Relaxed structures from a DFT study of dicobalt hexacarbonyl tert-butylacetylene adsorbed on GaN(0001), with NH2 on three in four of the top Ga atoms and NH3 on the rest

They can include metastable forms and reference structures, such as a clean host or a free molecule. Learned potentials proposed many of the starting structures, and made any amorphous part.

A slab (C12Co2Ga48H46N60O6), relaxed in r2SCAN+rVV10 with the first 57 atoms held:
174
Lattice="11.0056 0 0 -5.5028 9.5311 0 0 0 36" pbc="T T F"
H 1.828 0.011 5
H -0.904 1.588 5
H 1.828 3.165 5
H 7.331 3.188 5
H 4.598 4.766 5
H 7.33 6.342 5
H 1.827 6.365 5
H -0.904 7.942 5
H 1.828 9.52 5
N 7.339 0.003 6.02
N 4.586 1.588 5.954
N 10.085 1.588 6.02
N 1.836 3.18 6.02
N 7.339 3.174 6.02
N -0.917 4.766 5.954
N 4.582 4.766 6.02
N -3.667 6.357 6.02
N 1.836 6.351 6.02
N -0.921 7.942 6.02
N 4.586 7.943 5.954
N -3.667 9.528 6.02
Ga 3.708 0.068 6.603
Ga 0.917 1.588 6.64
Ga 6.341 1.589 6.604
Ga 3.708 3.109 6.603
Ga -1.795 3.245 6.604
Ga 0.839 4.766 6.603
Ga 6.42 4.766 6.64
Ga -1.795 6.286 6.603
Ga 3.708 6.422 6.603
Ga 0.917 7.943 6.64
Ga 6.342 7.943 6.603
Ga 3.708 9.463 6.604
N 3.668 0 8.56
N 9.171 0 8.56
N 0.917 1.589 8.56
N 6.42 1.589 8.56
N -1.834 3.177 8.56
N 3.668 3.177 8.56
N 0.917 4.766 8.56
N 6.42 4.766 8.56
N -1.834 6.354 8.56
N 3.668 6.354 8.56
N -4.586 7.943 8.56
N 0.917 7.943 8.56
Ga 1.834 0 9.198
Ga 7.337 0 9.198
Ga -0.917 1.589 9.198
Ga 4.586 1.589 9.198
Ga 1.834 3.177 9.198
Ga 7.337 3.177 9.198
Ga -0.917 4.766 9.198
Ga 4.586 4.766 9.198
Ga -3.668 6.354 9.198
Ga 1.834 6.354 9.198
Ga -0.917 7.943 9.198
Ga 4.586 7.943 9.198
N 1.838 0.002 11.145
N -0.912 1.586 11.137
N 4.589 1.586 11.146
N 1.833 3.172 11.136
N 7.337 3.183 11.138
N -0.92 4.768 11.146
N 4.594 4.768 11.136
N 1.833 6.363 11.136
N 7.333 6.355 11.144
N -0.914 7.943 11.145
N 4.588 7.945 11.147
N 1.831 9.529 11.139
Ga 9.165 0.005 11.784
Ga 0.917 1.586 11.8
Ga 6.429 1.593 11.786
Ga 3.671 3.182 11.773
Ga 9.171 3.168 11.779
Ga 0.924 4.769 11.77
Ga 6.423 4.767 11.806
Ga -1.841 6.361 11.79
Ga 3.668 6.35 11.779
Ga -4.582 7.947 11.795
Ga 0.917 7.945 11.807
Ga -1.832 9.527 11.796
N 9.159 0.007 13.726
N 0.919 1.585 13.738
N 6.436 1.601 13.728
N 3.673 3.187 13.709
N 9.175 3.162 13.72
N 0.927 4.77 13.707
N 6.425 4.768 13.747
N 3.666 6.348 13.717
N -1.847 6.358 13.742
N 0.916 7.945 13.747
N -4.584 7.956 13.75
N -1.824 9.527 13.752
Ga 4.596 1.604 14.293
Ga -0.912 4.76 14.265
Ga 4.572 7.944 14.295
Ga 1.845 0.016 14.411
Ga 7.328 0.003 14.405
Ga -0.909 1.579 14.398
Ga 1.837 3.181 14.363
Ga 7.349 3.189 14.405
Ga 4.589 4.766 14.395
Ga 1.838 6.356 14.393
Ga 7.321 6.359 14.412
Ga -0.909 7.93 14.414
N 7.177 0.065 16.314
N 1.978 0.168 16.316
N 10.118 1.423 16.31
N 4.67 1.691 16.284
N 1.799 3.185 16.276
N 7.495 3.29 16.32
N -0.865 4.677 16.253
N 4.607 4.681 16.311
N 1.898 6.407 16.309
N 7.121 6.408 16.311
N -0.847 7.727 16.316
N 4.46 7.944 16.286
H 1.897 2.197 16.534
H -0.022 4.137 16.5
H 5.515 1.174 16.588
H 4.718 2.69 16.556
H 2.658 3.606 16.625
H -1.728 4.199 16.569
H 5.41 5.248 16.596
H -0.79 5.626 16.63
H 0.998 6.803 16.593
H 3.571 7.481 16.552
H 4.481 8.927 16.605
H 8.014 0.46 16.734
H 3.825 1.277 16.682
H -0.035 1.836 16.678
H 9.379 1.986 16.72
H 7.395 2.365 16.731
H 6.696 3.796 16.692
H 3.817 5.202 16.684
H 1.869 5.461 16.681
H -3.665 7.313 16.71
H 5.245 7.412 16.67
H -1.735 7.475 16.732
H 1.65 8.65 16.687
H -2.84 9.066 16.711
H 1.112 0.054 16.833
H 7.626 5.709 16.844
H -0.464 8.507 16.84
H 0.875 3.43 18.098
H 1.339 6.36 19.113
C 0.688 3.401 19.168
H 3.363 4.751 19.187
O -2.057 5.877 19.186
O 8.234 1.581 19.275
O 5.345 9.14 19.326
O 3.732 1.381 19.467
C 8.986 2.335 19.693
C -1.573 4.955 19.666
C 0.311 0.548 19.783
C 2.699 1.641 19.886
C 1.384 6.411 20.203
Co -0.851 3.515 20.34
C 1.069 3.975 20.316
C 3.356 4.874 20.273
Co 1.087 2.002 20.454
H 3.98 5.735 20.523
H 2.042 7.239 20.476
H 0.386 6.631 20.587
H 3.802 3.987 20.724
C 1.93 5.104 20.8
C -1.208 3.672 22.082
C 1.213 1.78 22.222
C 1.951 5.2 22.323
H 2.584 6.033 22.635
H 0.95 5.369 22.721
H 2.349 4.287 22.77
O -1.425 3.775 23.199
O 1.299 1.646 23.353

A slab (C12Co2Ga48H46N60O6), relaxed in r2SCAN+rVV10 with the first 57 atoms held:
174
Lattice="11.0056 0 0 -5.5028 9.5311 0 0 0 36" pbc="T T F"
H 1.828 0.011 5
H -0.904 1.588 5
H 1.828 3.165 5
H 7.331 3.188 5
H 4.598 4.766 5
H 7.33 6.342 5
H 1.827 6.365 5
H -0.904 7.942 5
H 1.828 9.52 5
N 7.339 0.003 6.02
N 4.586 1.588 5.954
N 10.085 1.588 6.02
N 1.836 3.18 6.02
N 7.339 3.174 6.02
N -0.917 4.766 5.954
N 4.582 4.766 6.02
N -3.667 6.357 6.02
N 1.836 6.351 6.02
N -0.921 7.942 6.02
N 4.586 7.943 5.954
N -3.667 9.528 6.02
Ga 3.708 0.068 6.603
Ga 0.917 1.588 6.64
Ga 6.341 1.589 6.604
Ga 3.708 3.109 6.603
Ga -1.795 3.245 6.604
Ga 0.839 4.766 6.603
Ga 6.42 4.766 6.64
Ga -1.795 6.286 6.603
Ga 3.708 6.422 6.603
Ga 0.917 7.943 6.64
Ga 6.342 7.943 6.603
Ga 3.708 9.463 6.604
N 3.668 0 8.56
N 9.171 0 8.56
N 0.917 1.589 8.56
N 6.42 1.589 8.56
N -1.834 3.177 8.56
N 3.668 3.177 8.56
N 0.917 4.766 8.56
N 6.42 4.766 8.56
N -1.834 6.354 8.56
N 3.668 6.354 8.56
N -4.586 7.943 8.56
N 0.917 7.943 8.56
Ga 1.834 0 9.198
Ga 7.337 0 9.198
Ga -0.917 1.589 9.198
Ga 4.586 1.589 9.198
Ga 1.834 3.177 9.198
Ga 7.337 3.177 9.198
Ga -0.917 4.766 9.198
Ga 4.586 4.766 9.198
Ga -3.668 6.354 9.198
Ga 1.834 6.354 9.198
Ga -0.917 7.943 9.198
Ga 4.586 7.943 9.198
N 1.835 0.003 11.144
N -0.911 1.586 11.138
N 4.587 1.585 11.146
N 1.83 3.172 11.136
N 7.339 3.183 11.137
N -0.918 4.766 11.146
N 4.593 4.766 11.136
N -3.67 6.355 11.145
N 1.831 6.36 11.136
N -0.914 7.938 11.144
N 4.589 7.946 11.146
N 1.831 9.527 11.137
Ga 9.165 0.005 11.784
Ga 0.918 1.587 11.806
Ga 6.43 1.592 11.779
Ga 3.664 3.182 11.771
Ga 9.173 3.17 11.783
Ga 0.923 4.767 11.779
Ga 6.424 4.766 11.8
Ga -1.838 6.355 11.795
Ga 3.665 6.352 11.774
Ga -4.581 7.946 11.795
Ga 0.917 7.944 11.806
Ga -1.834 9.522 11.789
N 9.157 0.006 13.726
N 0.921 1.585 13.746
N 6.436 1.599 13.72
N 3.664 3.183 13.708
N 9.177 3.162 13.723
N 0.929 4.766 13.717
N 6.425 4.767 13.739
N -1.843 6.348 13.749
N 3.663 6.35 13.71
N 0.916 7.946 13.746
N -1.827 9.518 13.74
N -4.583 7.953 13.75
Ga 4.593 1.595 14.265
Ga -0.906 4.752 14.295
Ga 4.571 7.943 14.291
Ga 1.847 0.013 14.413
Ga 7.325 0.003 14.405
Ga -0.91 1.578 14.401
Ga 1.835 3.178 14.393
Ga 7.348 3.187 14.396
Ga 4.585 4.764 14.369
Ga 1.837 6.356 14.395
Ga 7.322 6.354 14.408
Ga -0.909 7.926 14.411
N 7.177 0.094 16.321
N 2.001 0.161 16.316
N 10.119 1.41 16.309
N 4.64 1.677 16.253
N 1.761 3.206 16.309
N 7.481 3.282 16.308
N -0.846 4.646 16.284
N 4.604 4.718 16.285
N 1.9 6.426 16.309
N 7.126 6.397 16.314
N -0.845 7.732 16.309
N 4.461 7.958 16.281
H 4.678 2.678 16.496
H 0.002 4.107 16.545
H 5.406 5.303 16.542
H 5.489 1.174 16.569
H 3.782 1.262 16.63
H 1.865 2.229 16.596
H -1.706 4.168 16.601
H 3.809 5.243 16.644
H 1.004 6.838 16.587
H 3.569 7.502 16.552
H 4.489 8.948 16.585
H 8.041 0.458 16.716
H -0.053 1.851 16.687
H 9.364 1.949 16.724
H 7.336 2.362 16.718
H 2.594 3.654 16.683
H 6.711 3.833 16.673
H 1.847 5.486 16.693
H -0.778 5.587 16.679
H -3.669 7.311 16.697
H -1.726 7.445 16.718
H 5.24 7.43 16.677
H 1.624 8.684 16.701
H -2.834 9.043 16.715
H 1.138 0.093 16.845
H 7.668 5.714 16.831
H -0.497 8.517 16.846
H 5.032 3.749 18.096
H 2.429 2.37 19.171
C 5.196 3.607 19.16
H 2.528 4.945 19.216
O -2.247 5.156 19.244
O -0.726 9.479 19.185
O 8.724 1.852 19.273
O 5.047 7.264 19.479
C 5.267 0.872 19.652
C 7.668 2.033 19.674
C 7.734 4.981 19.725
C 5.451 6.271 19.885
Co 6.028 2.295 20.32
C 2.377 2.387 20.262
C 4.531 3.576 20.323
C 2.452 4.884 20.304
Co 6.117 4.751 20.43
H 1.324 2.437 20.55
H 1.394 4.885 20.574
H 2.791 1.456 20.651
H 2.913 5.774 20.735
C 3.121 3.605 20.834
C 6.137 1.909 22.059
C 6.266 4.979 22.194
C 3.059 3.58 22.359
H 2.02 3.605 22.691
H 3.519 2.675 22.758
H 3.572 4.444 22.786
O 6.201 1.669 23.174
O 6.357 5.123 23.323

A slab (C12Co2Ga48H46N60O6), relaxed in r2SCAN+rVV10 with the first 57 atoms held:
174
Lattice="11.0056 0 0 -5.5028 9.5311 0 0 0 36" pbc="T T F"
H 1.828 0.011 5
H -0.904 1.588 5
H 1.828 3.165 5
H 7.331 3.188 5
H 4.598 4.766 5
H 7.33 6.342 5
H 1.827 6.365 5
H -0.904 7.942 5
H 1.828 9.52 5
N 7.339 0.003 6.02
N 4.586 1.588 5.954
N 10.085 1.588 6.02
N 1.836 3.18 6.02
N 7.339 3.174 6.02
N -0.917 4.766 5.954
N 4.582 4.766 6.02
N -3.667 6.357 6.02
N 1.836 6.351 6.02
N -0.921 7.942 6.02
N 4.586 7.943 5.954
N -3.667 9.528 6.02
Ga 3.708 0.068 6.603
Ga 0.917 1.588 6.64
Ga 6.341 1.589 6.604
Ga 3.708 3.109 6.603
Ga -1.795 3.245 6.604
Ga 0.839 4.766 6.603
Ga 6.42 4.766 6.64
Ga -1.795 6.286 6.603
Ga 3.708 6.422 6.603
Ga 0.917 7.943 6.64
Ga 6.342 7.943 6.603
Ga 3.708 9.463 6.604
N 3.668 0 8.56
N 9.171 0 8.56
N 0.917 1.589 8.56
N 6.42 1.589 8.56
N -1.834 3.177 8.56
N 3.668 3.177 8.56
N 0.917 4.766 8.56
N 6.42 4.766 8.56
N -1.834 6.354 8.56
N 3.668 6.354 8.56
N -4.586 7.943 8.56
N 0.917 7.943 8.56
Ga 1.834 0 9.198
Ga 7.337 0 9.198
Ga -0.917 1.589 9.198
Ga 4.586 1.589 9.198
Ga 1.834 3.177 9.198
Ga 7.337 3.177 9.198
Ga -0.917 4.766 9.198
Ga 4.586 4.766 9.198
Ga -3.668 6.354 9.198
Ga 1.834 6.354 9.198
Ga -0.917 7.943 9.198
Ga 4.586 7.943 9.198
N 1.834 0.003 11.144
N -0.913 1.586 11.138
N 4.586 1.585 11.146
N 1.829 3.172 11.136
N 7.338 3.183 11.136
N -0.919 4.767 11.147
N 4.592 4.766 11.136
N 1.83 6.361 11.136
N 7.335 6.356 11.144
N -0.915 7.939 11.144
N 4.588 7.945 11.146
N 1.829 9.527 11.137
Ga 9.164 0.005 11.783
Ga 0.916 1.587 11.804
Ga 6.429 1.592 11.778
Ga 3.663 3.182 11.772
Ga 9.172 3.17 11.784
Ga 0.922 4.768 11.779
Ga 6.423 4.767 11.8
Ga -1.839 6.355 11.795
Ga 3.664 6.352 11.774
Ga -4.582 7.947 11.794
Ga 0.916 7.944 11.806
Ga -1.835 9.523 11.789
N 9.155 0.006 13.723
N 0.916 1.585 13.744
N 6.434 1.599 13.719
N 3.662 3.183 13.711
N 9.174 3.164 13.725
N 0.926 4.768 13.717
N 6.425 4.769 13.738
N -1.845 6.349 13.749
N 3.662 6.349 13.711
N 0.914 7.945 13.746
N -4.584 7.954 13.75
N -1.829 9.52 13.741
Ga 4.591 1.596 14.266
Ga -0.909 4.754 14.296
Ga 4.571 7.943 14.289
Ga 1.844 0.015 14.412
Ga 7.324 0.003 14.4
Ga 10.091 1.577 14.4
Ga 1.83 3.178 14.39
Ga 7.345 3.189 14.396
Ga 4.586 4.765 14.37
Ga 1.836 6.356 14.397
Ga 7.321 6.356 14.41
Ga -0.911 7.927 14.412
N 7.176 0.086 16.316
N 1.992 0.169 16.315
N 10.101 1.411 16.309
N 4.655 1.673 16.256
N 1.732 3.204 16.301
N 7.463 3.28 16.313
N -0.853 4.652 16.286
N 4.597 4.721 16.285
N 1.902 6.425 16.312
N 7.122 6.391 16.314
N -0.849 7.731 16.309
N 4.463 7.962 16.278
H 4.716 2.673 16.503
H -0.01 4.104 16.548
H 5.497 1.153 16.565
H 3.792 1.276 16.637
H 1.86 2.234 16.6
H -1.717 4.183 16.603
H 3.809 5.272 16.621
H 5.408 5.285 16.558
H 1.007 6.834 16.595
H 3.571 7.507 16.551
H 4.488 8.952 16.581
H 8.042 0.445 16.71
H -0.068 1.846 16.687
H 9.352 1.963 16.72
H 7.354 2.348 16.706
H 2.541 3.681 16.685
H 6.662 3.789 16.676
H 1.852 5.486 16.698
H -0.774 5.593 16.677
H -3.661 7.294 16.718
H 5.242 7.433 16.674
H -1.733 7.454 16.717
H 1.62 8.674 16.692
H -2.846 9.047 16.714
H 1.126 0.093 16.837
H 7.642 5.686 16.826
H -0.496 8.513 16.849
H 4.086 3.678 18.067
H 6.488 2.044 19.101
C 3.899 3.558 19.127
H 6.676 4.625 19.14
O -1.59 9.391 19.152
O 0.206 2.179 19.292
O 0.481 5.41 19.255
O 4.425 7.176 19.44
C 3.546 0.84 19.623
C 1.283 2.245 19.67
C 1.501 5.163 19.71
C 3.914 6.234 19.842
C 6.58 2.065 20.19
C 6.766 4.559 20.227
Co 2.951 2.336 20.295
C 4.565 3.468 20.286
H 7.641 2.007 20.444
Co 3.103 4.789 20.397
H 7.823 4.451 20.479
H 6.084 1.183 20.598
H 6.406 5.492 20.663
C 5.979 3.355 20.772
C 2.828 1.966 22.036
C 2.989 5.037 22.161
C 6.067 3.326 22.296
H 7.109 3.237 22.609
H 5.517 2.477 22.704
H 5.658 4.24 22.729
O 2.759 1.734 23.152
O 2.926 5.189 23.291

A slab (C12Co2Ga48H46N60O6), relaxed in r2SCAN+rVV10 with the first 57 atoms held:
174
Lattice="11.0056 0 0 -5.5028 9.5311 0 0 0 36" pbc="T T F"
H 1.828 0.011 5
H -0.904 1.588 5
H 1.828 3.165 5
H 7.331 3.188 5
H 4.598 4.766 5
H 7.33 6.342 5
H 1.827 6.365 5
H -0.904 7.942 5
H 1.828 9.52 5
N 7.339 0.003 6.02
N 4.586 1.588 5.954
N 10.085 1.588 6.02
N 1.836 3.18 6.02
N 7.339 3.174 6.02
N -0.917 4.766 5.954
N 4.582 4.766 6.02
N -3.667 6.357 6.02
N 1.836 6.351 6.02
N -0.921 7.942 6.02
N 4.586 7.943 5.954
N -3.667 9.528 6.02
Ga 3.708 0.068 6.603
Ga 0.917 1.588 6.64
Ga 6.341 1.589 6.604
Ga 3.708 3.109 6.603
Ga -1.795 3.245 6.604
Ga 0.839 4.766 6.603
Ga 6.42 4.766 6.64
Ga -1.795 6.286 6.603
Ga 3.708 6.422 6.603
Ga 0.917 7.943 6.64
Ga 6.342 7.943 6.603
Ga 3.708 9.463 6.604
N 3.668 0 8.56
N 9.171 0 8.56
N 0.917 1.589 8.56
N 6.42 1.589 8.56
N -1.834 3.177 8.56
N 3.668 3.177 8.56
N 0.917 4.766 8.56
N 6.42 4.766 8.56
N -1.834 6.354 8.56
N 3.668 6.354 8.56
N -4.586 7.943 8.56
N 0.917 7.943 8.56
Ga 1.834 0 9.198
Ga 7.337 0 9.198
Ga -0.917 1.589 9.198
Ga 4.586 1.589 9.198
Ga 1.834 3.177 9.198
Ga 7.337 3.177 9.198
Ga -0.917 4.766 9.198
Ga 4.586 4.766 9.198
Ga -3.668 6.354 9.198
Ga 1.834 6.354 9.198
Ga -0.917 7.943 9.198
Ga 4.586 7.943 9.198
N 1.837 0.003 11.144
N -0.912 1.586 11.137
N 4.587 1.586 11.146
N 1.831 3.173 11.137
N 7.336 3.183 11.137
N -0.92 4.767 11.146
N 4.593 4.766 11.136
N 1.832 6.362 11.137
N 7.332 6.355 11.144
N -0.915 7.942 11.144
N 4.588 7.945 11.147
N 1.83 9.529 11.138
Ga 9.165 0.004 11.784
Ga 0.917 1.586 11.8
Ga 6.428 1.593 11.784
Ga 3.668 3.182 11.775
Ga 9.17 3.168 11.78
Ga 0.923 4.769 11.773
Ga 6.421 4.766 11.806
Ga 3.668 6.35 11.778
Ga -1.841 6.359 11.789
Ga -4.582 7.947 11.793
Ga 0.916 7.946 11.804
Ga -1.833 9.527 11.794
N 9.158 0.006 13.725
N 0.917 1.585 13.739
N 6.433 1.601 13.726
N 3.668 3.185 13.712
N 9.174 3.161 13.721
N 0.926 4.771 13.712
N 6.423 4.767 13.745
N 3.666 6.346 13.716
N -1.848 6.355 13.741
N 0.914 7.948 13.743
N -4.584 7.956 13.747
N -1.825 9.526 13.748
Ga 4.594 1.602 14.29
Ga -0.914 4.758 14.271
Ga 4.573 7.943 14.292
Ga 1.845 0.015 14.409
Ga 7.326 0.004 14.403
Ga -0.911 1.578 14.398
Ga 1.833 3.18 14.371
Ga 7.346 3.189 14.403
Ga 4.587 4.764 14.396
Ga 1.837 6.361 14.389
Ga 7.319 6.358 14.409
Ga -0.911 7.928 14.411
N 7.182 0.076 16.315
N 1.987 0.165 16.314
N 10.123 1.418 16.311
N 4.662 1.679 16.285
N 1.793 3.197 16.287
N 7.487 3.28 16.319
N -0.879 4.659 16.26
N 4.609 4.668 16.312
N 1.906 6.436 16.302
N 7.113 6.399 16.305
N -0.854 7.714 16.308
N 4.464 7.944 16.281
H -0.046 4.107 16.512
H 3.567 7.49 16.543
H 5.507 1.161 16.586
H 1.871 2.212 16.559
H 4.711 2.68 16.554
H 2.671 3.596 16.615
H -1.751 4.19 16.567
H 5.411 5.235 16.599
H -0.793 5.604 16.644
H 0.996 6.802 16.593
H 4.495 8.928 16.595
H 8.037 0.446 16.72
H 3.81 1.263 16.667
H -0.04 1.845 16.683
H 9.374 1.964 16.729
H 7.391 2.349 16.717
H 6.683 3.776 16.692
H 3.824 5.184 16.699
H 1.914 5.494 16.679
H -3.668 7.293 16.725
H -1.741 7.45 16.718
H 5.241 7.401 16.665
H 1.634 8.662 16.686
H -2.845 9.044 16.704
H 1.119 0.064 16.83
H 7.601 5.685 16.834
H -0.477 8.483 16.85
H 1.161 4.205 18.09
H 1.859 1.574 19.027
C 1.077 4.416 19.149
H 3.847 3.206 19.242
O -2.278 6.272 19.172
O 4.173 6.427 19.193
O 0.273 8.288 19.349
O 9.266 1.982 19.559
C -1.551 5.544 19.678
C 3.154 6.189 19.658
C 0.776 7.333 19.729
C -1.194 2.925 19.91
C 1.865 1.473 20.115
C 3.805 3.036 20.321
C 1.503 3.894 20.307
Co 1.576 5.864 20.34
H 2.524 0.643 20.381
H 0.856 1.222 20.446
Co -0.4 4.403 20.408
H 4.435 2.176 20.559
C 2.364 2.764 20.785
H 4.218 3.913 20.823
C 1.852 6.139 22.082
C -0.672 4.399 22.171
C 2.326 2.611 22.303
H 2.979 1.793 22.615
H 1.315 2.386 22.646
H 2.663 3.522 22.8
O 2.038 6.304 23.197
O -0.831 4.4 23.302

A slab (C12Co2Ga48H46N60O6), relaxed in r2SCAN+rVV10 with the first 57 atoms held:
174
Lattice="11.0056 0 0 -5.5028 9.5311 0 0 0 36" pbc="T T F"
H 1.828 0.011 5
H -0.904 1.588 5
H 1.828 3.165 5
H 7.331 3.188 5
H 4.598 4.766 5
H 7.33 6.342 5
H 1.827 6.365 5
H -0.904 7.942 5
H 1.828 9.52 5
N 7.339 0.003 6.02
N 4.586 1.588 5.954
N 10.085 1.588 6.02
N 1.836 3.18 6.02
N 7.339 3.174 6.02
N -0.917 4.766 5.954
N 4.582 4.766 6.02
N -3.667 6.357 6.02
N 1.836 6.351 6.02
N -0.921 7.942 6.02
N 4.586 7.943 5.954
N -3.667 9.528 6.02
Ga 3.708 0.068 6.603
Ga 0.917 1.588 6.64
Ga 6.341 1.589 6.604
Ga 3.708 3.109 6.603
Ga -1.795 3.245 6.604
Ga 0.839 4.766 6.603
Ga 6.42 4.766 6.64
Ga -1.795 6.286 6.603
Ga 3.708 6.422 6.603
Ga 0.917 7.943 6.64
Ga 6.342 7.943 6.603
Ga 3.708 9.463 6.604
N 3.668 0 8.56
N 9.171 0 8.56
N 0.917 1.589 8.56
N 6.42 1.589 8.56
N -1.834 3.177 8.56
N 3.668 3.177 8.56
N 0.917 4.766 8.56
N 6.42 4.766 8.56
N -1.834 6.354 8.56
N 3.668 6.354 8.56
N -4.586 7.943 8.56
N 0.917 7.943 8.56
Ga 1.834 0 9.198
Ga 7.337 0 9.198
Ga -0.917 1.589 9.198
Ga 4.586 1.589 9.198
Ga 1.834 3.177 9.198
Ga 7.337 3.177 9.198
Ga -0.917 4.766 9.198
Ga 4.586 4.766 9.198
Ga -3.668 6.354 9.198
Ga 1.834 6.354 9.198
Ga -0.917 7.943 9.198
Ga 4.586 7.943 9.198
N 1.837 0.002 11.144
N -0.913 1.585 11.136
N 4.587 1.585 11.146
N 1.831 3.172 11.136
N 7.337 3.183 11.137
N -0.921 4.767 11.146
N 4.593 4.766 11.135
N 1.832 6.361 11.136
N 7.333 6.355 11.144
N -0.915 7.941 11.144
N 4.587 7.945 11.146
N 1.83 9.528 11.138
Ga 9.165 0.005 11.784
Ga 0.916 1.585 11.8
Ga 6.428 1.593 11.783
Ga 3.668 3.182 11.773
Ga 9.17 3.168 11.78
Ga 0.922 4.768 11.773
Ga 6.422 4.766 11.804
Ga 3.667 6.35 11.777
Ga -1.841 6.359 11.791
Ga -4.582 7.947 11.793
Ga 0.916 7.945 11.805
Ga -1.832 9.525 11.794
N 9.158 0.007 13.727
N 0.916 1.583 13.738
N 6.433 1.599 13.724
N 3.668 3.185 13.709
N 9.174 3.16 13.721
N 0.925 4.768 13.711
N 6.423 4.768 13.743
N 3.666 6.347 13.714
N -1.847 6.354 13.743
N 0.914 7.945 13.745
N -4.585 7.955 13.746
N -1.824 9.523 13.749
Ga 4.594 1.601 14.288
Ga -0.914 4.756 14.273
Ga 4.571 7.943 14.291
Ga 1.844 0.013 14.408
Ga 7.325 0.003 14.402
Ga -0.911 1.577 14.402
Ga 1.833 3.177 14.367
Ga 7.345 3.188 14.4
Ga 4.587 4.764 14.391
Ga 1.837 6.357 14.388
Ga 7.318 6.357 14.41
Ga -0.909 7.926 14.414
N 7.173 0.076 16.311
N 1.987 0.17 16.308
N 10.12 1.427 16.318
N 4.668 1.687 16.281
N 1.803 3.195 16.281
N 7.49 3.294 16.31
N -0.882 4.662 16.263
N 4.604 4.677 16.307
N 1.911 6.415 16.301
N 7.11 6.414 16.306
N -0.85 7.717 16.318
N 4.461 7.944 16.284
H 4.721 2.688 16.547
H -0.055 4.105 16.519
H 3.568 7.484 16.546
H 5.515 1.167 16.578
H 1.879 2.211 16.558
H 2.685 3.592 16.601
H -1.761 4.199 16.567
H 5.408 5.243 16.593
H -0.792 5.607 16.646
H 1.013 6.803 16.6
H 4.489 8.928 16.599
H 8.018 0.463 16.725
H 3.816 1.276 16.668
H -0.041 1.858 16.684
H 9.374 1.983 16.726
H 7.402 2.374 16.733
H 6.699 3.803 16.692
H 3.815 5.199 16.679
H 1.891 5.466 16.662
H -3.68 7.321 16.704
H 5.247 7.405 16.658
H -1.749 7.473 16.716
H 1.634 8.668 16.696
H -2.842 9.065 16.717
H 1.127 0.094 16.84
H 7.604 5.716 16.85
H -0.477 8.502 16.842
H 1.195 4.137 18.064
H 3.944 3.368 18.894
H 3.7 5.925 19.044
C 1.115 4.316 19.13
O -2.396 5.886 19.183
O 1.333 8.098 19.272
O 8.683 2.605 19.486
O 1.53 0.663 19.609
C -1.353 5.77 19.644
C 0.944 7.103 19.68
C -1.279 2.824 19.899
C 1.088 1.653 19.979
C 4.049 3.327 19.981
C 3.886 5.816 20.115
H 5.113 3.387 20.222
C 1.861 4.417 20.236
H 3.675 2.366 20.339
Co 0.286 5.608 20.312
H 4.965 5.83 20.281
Co 0.366 3.156 20.499
C 3.302 4.495 20.645
H 3.449 6.671 20.633
C 0.204 5.994 22.05
C 3.469 4.427 22.161
C 0.34 2.97 22.274
H 4.522 4.531 22.428
H 3.113 3.472 22.55
H 2.913 5.227 22.654
O 0.16 6.235 23.166
O 0.328 2.849 23.41
